AgGaTe2 (space group P3m1); MS2; density of states within about 0.2 eV of the Fermi level: 0.390 states/eV per atom; mean Fermi velocity: 4.785 10⁵ m/s
CuV2 (space group Fmmm); SG4; density of states within about 0.2 eV of the Fermi level: 0.816 states/eV per atom; mean Fermi velocity: 3.307 10⁵ m/s; shear modulus (Hill average): 57.76 GPa; Young's modulus (Hill average): 156.8 GPa; Poisson's ratio (Hill average): 0.357; longitudinal speed of sound in a polycrystal: 5.943 km/s
NiAs-type NbS, under 5 GPa; BLYP; density of states within about 0.2 eV of the Fermi level: 0.737 states/eV per atom; mean Fermi velocity: 4.783 10⁵ m/s
As2Ba2OPb2 (space group I4/mmm); PBEsol; density of states within about 0.2 eV of the Fermi level: 0.162 states/eV per atom
Ti4MoGeSi2 (space group Imm2), +2.4% biaxial strain in the (001) plane, other dimensions held; r2SCAN; density of states within about 0.2 eV of the Fermi level: 0.597 states/eV per atom; mean in-plane stress, positive in tension: 6.817 GPa
AlFeMnRu (space group F-43m); LDA (remark: not the ground state); density of states within about 0.2 eV of the Fermi level: 0.392 states/eV per atom; mean Fermi velocity: 1.790 10⁵ m/s; spin polarisation near the Fermi level: 61.41 %; largest spin moment on one atom: 2.132 μB
1T-NbS2 (space group P-3m1), under 0.5 GPa; r2SCAN+D3(BJ); density of states within about 0.2 eV of the Fermi level: 0.599 states/eV per atom; mean Fermi velocity: 4.518 10⁵ m/s
Hf2S2Se4V (space group Cm), biaxially strained by +2% in the (001) plane, cell otherwise fixed; rev-vdW-DF2; density of states within about 0.2 eV of the Fermi level: 0.540 states/eV per atom; spin polarisation near the Fermi level: 83.18 %; largest spin moment on one atom: 1.231 μB; energy relative to the unstrained cell: 6.977 meV/atom; mean in-plane stress, positive in tension: 2.399 GPa
As2Co6La (space group P4/mmm); PBEsol; density of states within about 0.2 eV of the Fermi level: 0.900 states/eV per atom; spin polarisation near the Fermi level: -53.66 %; largest spin moment on one atom: 1.843 μB; magnetocrystalline anisotropy (positive for an easy axis): -0.086 meV/atom; magnetocrystalline anisotropy per volume (positive for an easy axis): -0.985 MJ/m³; orbital moment of the most magnetic element: 0.056 μB
Te3Ti (space group P21/m); WC; density of states within about 0.2 eV of the Fermi level: 0.407 states/eV per atom
Hf5Mo4 (space group P-3m1); HISS; density of states within about 0.2 eV of the Fermi level: 0.690 states/eV per atom
InLa2O2 (space group I4/mmm), (001) in-plane biaxial strain of +0.8%; r2SCAN+SOC (remark: doubtful: the average over energy may be far from the value at the Fermi level itself, and can even change the other way); density of states within about 0.2 eV of the Fermi level: 0.929 states/eV per atom
H6HgMn (space group C2/m); r2SCAN+rVV10; density of states within about 0.2 eV of the Fermi level: 0.077 states/eV per atom; spin polarisation near the Fermi level: 3.09 %; largest spin moment on one atom: 3.140 μB
Co2Ni2Pt3 (space group Cm); r2SCAN; density of states within about 0.2 eV of the Fermi level: 0.926 states/eV per atom; spin polarisation near the Fermi level: -64.59 %; largest spin moment on one atom: 2.053 μB
SnTaMoS6 (space group P3m1), at 4.5 GPa; HSE06; density of states within about 0.2 eV of the Fermi level: 0.205 states/eV per atom
SnV (space group P6/mmm), (10-10) in-plane biaxial strain of +2%; r2SCAN; density of states within about 0.2 eV of the Fermi level: 0.789 states/eV per atom; energy relative to the unstrained cell: 11.16 meV/atom; mean in-plane stress, positive in tension: 4.429 GPa
Cr5Ir (space group P4/mmm); MS2 (remark: doubtful: the run may have ended in a false, metastable or unconverged electronic or spin state); density of states within about 0.2 eV of the Fermi level: 0.872 states/eV per atom; spin polarisation near the Fermi level: 13.85 %; largest spin moment on one atom: 1.336 μB
Si2Ta2Ti (space group P4/mbm); r2SCAN-L; density of states within about 0.2 eV of the Fermi level: 0.273 states/eV per atom
CrHf2Ir (space group P4/mmm); HSE06; density of states within about 0.2 eV of the Fermi level: 0.350 states/eV per atom; spin polarisation near the Fermi level: -73.59 %; largest spin moment on one atom: 2.124 μB
O6RuSr2Ti (space group Fm-3m); r2SCAN+SOC; density of states within about 0.2 eV of the Fermi level: 0.210 states/eV per atom; largest spin moment on one atom: 1.432 μB; largest orbital moment on one atom, in size: 0.030 μB
Co3MnPd3Pt (space group P4mm); optB88-vdW; density of states within about 0.2 eV of the Fermi level: 0.979 states/eV per atom; spin polarisation near the Fermi level: -48.47 %; largest spin moment on one atom: 3.451 μB
Co4PtTi (space group F-43m); rev-vdW-DF2; density of states within about 0.2 eV of the Fermi level: 1.545 states/eV per atom; spin polarisation near the Fermi level: -71.60 %; largest spin moment on one atom: 1.429 μB
Nb2Ti3V4 (space group P-3m1), (0001) in-plane biaxial strain of +2%; LDA; density of states within about 0.2 eV of the Fermi level: 1.137 states/eV per atom
VO (space group P-62m), on the lattice of TiO; LAK; density of states within about 0.2 eV of the Fermi level: 0.878 states/eV per atom; spin polarisation near the Fermi level: 79.49 %; largest spin moment on one atom: 1.330 μB
Cu3HfRhTi (space group P4mm); PBEsol; density of states within about 0.2 eV of the Fermi level: 0.603 states/eV per atom; spin polarisation near the Fermi level: 7.94 %; largest spin moment on one atom: 0.081 μB
Br6CuIr (space group C2/m), with the lattice vectors of CuIrCl6; r2SCAN+D3(BJ); density of states within about 0.2 eV of the Fermi level: 0.736 states/eV per atom
GeHfSiTa (space group P21/m); r2SCAN; density of states within about 0.2 eV of the Fermi level: 0.398 states/eV per atom
B19 VPt (space group Pmma), at 5 GPa; TPSS; density of states within about 0.2 eV of the Fermi level: 0.974 states/eV per atom; mean Fermi velocity: 3.246 10⁵ m/s
CuLaO3 (space group R-3c), (0001) in-plane biaxial strain of +0.5%; HSE06; density of states within about 0.2 eV of the Fermi level: 0.161 states/eV per atom
ZrAl2N (space group Cmmm); HSE06; density of states within about 0.2 eV of the Fermi level: 0.324 states/eV per atom
BaPb (space group P63/mmc); vdW-DF-C09 (remark: doubtful); density of states within about 0.2 eV of the Fermi level: 1.320 states/eV per atom; mean Fermi velocity: 3.399 10⁵ m/s
ZrTaCrC (space group P-6m2); r2SCAN; density of states within about 0.2 eV of the Fermi level: 0.762 states/eV per atom; spin polarisation near the Fermi level: -4.52 %; largest spin moment on one atom: 2.100 μB